compound	symmetry	system	functional	remark	result
amorphous oxide of Ga and Zn in the atomic ratio 1:5	-	Zn atom (neighbours O at 1.88, 1.99 and 2.03 Å; H at 1.63 Å; nearest metal Zn at 2.65 Å; 1.63 Å from the defect) at an O vacancy holding one H (charge +1; as H on metal; the missing O was bonded to 4 Zn; nearest metals Zn at 1.7 Å, Zn at 2.1 Å, Zn at 2.7 Å, Zn at 2.7 Å and Ga at 3.2 Å)	HSE06 ΔSCF on r²SCAN geometries	not checked against measurements; a learned potential made the glass; without the cell's charged background, about 0.2 eV higher per unit of positive charge	core-level Zn 2p binding-energy shift (relative to its element's mean in the defect-free film) 0.09 eV
the Σ9 (114)[1-10] symmetric tilt grain boundary in rock-salt TiC	-	-	r2SCAN	-	shortest C-C distance 1.40 Å; shortest C-Ti distance 2.02 Å; shortest Ti-Ti distance 2.85 Å
2×1-reconstructed Si(100) slab with both atoms of every dimer singly H-terminated	-	Cl atom (bonded to Zr; one of 4 alike) of intact adsorbed ZrCl4, adsorption density 0.85 nm⁻²	PBEsol ΔSCF on r²SCAN+rVV10 geometries	not checked against measurements	core-level Cl 2p3/2 binding-energy shift (relative to Cl bonded to Zr in gaseous ZrCl4) -1.79 eV
monoclinic Ga2O3	-	titanium interstitial (Ti_{i})	r²SCAN with HSE06 band edges	a lower state may be missing; a further charge may be stable	highest stable charge 4 e; lowest stable charge 0.00 e
the gas-phase dissociative ionization e⁻ + MoEt → Mo⁺ + C2H5 + 2 e⁻	-	-	r²SCAN-D4//ωB97X-D3(BJ)	not checked against measurements	thermochemical threshold energy at 0 K 9.21 eV
gaseous TiO	-	name: titanium monoxide	ωB97M-V//ωB97X-D3(BJ)	not checked against measurements	vertical ionization energy 6.82 eV; vertical electron affinity 1.19 eV; adiabatic electron affinity 1.22 eV; anion vertical detachment energy 1.24 eV
zinc-blende AlAs	-	tungsten replacing aluminum (WAl), charge state +1, 2 unpaired electrons, free-carrier scattering neglected	HSE06 (partly with r²SCAN force constants) + T-matrix and Boltzmann transport	the same calculation in r2SCAN missed its lab check on dopants that give free carriers; the defect's scattering is probably a little low; leaves out scattering by the defect's spin or reorientation	threshold defect concentration (lowering the lattice thermal conductivity at 300 K by 10%) 1.8e+18 cm⁻³; threshold defect concentration (lowering the lattice thermal conductivity at 300 K by 50%) 3e+19 cm⁻³
pristine ruthenium (0001) surface	-	one impact of a neutral 35 eV Ar atom, incidence: normal, aim offset: 0.1 Å from center of widest top-layer gap, impact parameters: 1.46 Å (Ru, top) and 1.58 Å (Ru, top), slab: 0 K, depth origin: highest host atom (negative = above)	r²SCAN molecular dynamics	one trajectory, not a mean	depth of the projectile (at 41 fs) 0.04 Å; depth of the projectile (at 107.2 fs) -0.74 Å; depth of the projectile (at 129.7 fs) -1.40 Å; depth of the projectile (at 150.2 fs) -2.05 Å; depth of the projectile (at 189.5 fs) -3.35 Å
L12 CuAu3	-	-	r²SCAN + spin-orbit coupling	not checked against measurements	Fermi surface area summed over both spins 27.7 Å⁻²; mean Fermi velocity 10.7 ×10⁵ m/s; density of states at the Fermi level 0.294 states/(eV atom)
hydroxylated (-111) surface of monoclinic HfO2 with 2.3 terminal and 2.3 bridging OH groups per nm²	-	O atom (bonded to C, and to Hf of the surface; one of 2 alike) of intact adsorbed tricarbonyl(2,3-dimethylbutadiene)ruthenium, adsorption density 0.76 nm⁻²	PBEsol ΔSCF on r²SCAN+rVV10 geometries	not checked against measurements	core-level O 1s binding-energy shift (relative to O bonded to C in gaseous Ru(dmbd)(CO)3) -0.06 eV
Heusler Ni2TiSn	-	r2SCAN-optimized geometry	HSE06	the lattice has imaginary phonons at 295 K in one or more functionals	mean Fermi velocity 5.12 ×10⁵ m/s
bare amorphous InGaZnO4	-	O atom (bonded to H and O; donating an H bond to O) of intact adsorbed H2O2, coverage 0.86 per nm²	r²SCAN ΔSCF on r²SCAN+rVV10 geometries	not checked against measurements; one small patch, and a learned potential made the glass; at best metastable, as a reacted form is lower; less sure, as electrons probably drifted into a level that the hole pulls down	core-level O 1s binding-energy shift (relative to O bonded to H and O in gaseous H2O2) -2.17 eV; final-state (screening) part of the O 1s shift (relative to O bonded to H and O in gaseous H2O2) -2.38 eV
clean (110) surface of tungsten	-	reaction [C6H5N]H* + Hf(OiPr)4 → [C6H5N]Hf(OiPr)3* + iPrOH (Hf(OiPr)4 = tetraisopropoxohafnium) at a full inhibitor layer of aniline (bound by aniline → C6H6N* + ½ H2; 2.0 per nm²), 10 Pa gas pressure, 1.48 nm² cell	transition-state theory on rev-vdW-DF2//r²SCAN+rVV10	not checked against measurements; with estimated vibrations	Arrhenius activation energy of the reaction from the adsorbed state (250 °C) 0.66 eV; log10 of the rate constant of the reaction from the adsorbed state in s⁻¹ (250 °C) 6.7; log10 of the reverse rate constant in s⁻¹ (250 °C) 11.8; log10 of the reaction probability per collision (250 °C) -0.4
β-Si3N4(0001) with NH2 and NH coverages of 6.0 and 6.0 nm⁻²	-	band of the wag of NH2 bonded to two Si (one mode per cell) at the reacting site before the step N-MoF5* + NH3 → N-MoF4(NH2)* + HF (earlier: MoF6 binds at N-H and loses F as HF; one surface proton had also moved), A_cell = 1.5 nm²	PBEsol	such values missed their lab check in r2SCAN+rVV10	harmonic wavenumber 1255 cm-1
cubic Ta	Im-3m, #229	substitutional molybdenum dopant (MoTa)	r2SCAN	-	Bader charge of Mo -0.65 e; magnetic moment of Mo 0.0 μB; relaxation volume -2.8 Å³; shortest Mo-Ta distance 2.80 Å
reaction Ni(PF3)4(g) + 2 Al(CH3)2Cl(g) + 3/2 H2(g) → NiAl(s) + Al(CH3)Cl2(g) + 4 PF3(g) + 3 CH4(g)	-	-	ωB97M-V with measured sublimation enthalpies and rev-vdW-DF2's formation energy of the solid	this method missed its lab check	reaction enthalpy at 298 K -1.77 eV